Calculations on Mn2CoPt2Ni in No. 99 with r2SCAN+rVV10 (remark: not the ground state) yield a magnetic moment of 1.9 μB/atom.

With r2SCAN meta-GGA, we obtain for Ni4Rh in No. 87 a magnetic moment of 0.8 μB/atom.

Calculations on BaCrF6 in Fm-3m (spins 120° spiral) with r2SCAN meta-GGA yield a magnetic moment of 0.0 μB/atom.

With SCAN+rVV10, we obtain for Ni5Co2Sn in No. 139 (remark: doubtful: the run may have ended in a false, metastable or unconverged electronic or spin state) a magnetic moment of 0.8 μB/atom.